First-principles data

formula & system & method & remark & result \\
\hline
bare, unpassivated (110) InP & In atom (in C2H6In; bonded to 2 C, and to P and In of the surface) of reacted InMe3 (split into C2H6In (on In and P) and CH3 (on P)), θ = 0.68 nm⁻² & PBEsol ΔSCF on r2SCAN+rVV10 geometries & not checked against measurements; other products may be lower & core-level In 3d5/2 binding-energy shift (relative to In bonded to 3 C in gaseous InMe3) -2.02 eV \\
H/Si$_{0.5}$Ge$_{0.5}$(100)-(2×1) with two H per dimer, one on each atom & In atom (in Cl3In; bonded to 3 Cl, and to Ge of the surface) of reacted InCl3 (inserted into a surface Ge-Si bond), θ = 0.82 nm⁻² & HSE06 ΔSCF on r2SCAN+rVV10 geometries & not checked against measurements; one random arrangement of the alloy; other products may be lower & core-level In 3d5/2 binding-energy shift (relative to In bonded to 3 Cl in gaseous InCl3) -3.72 eV \\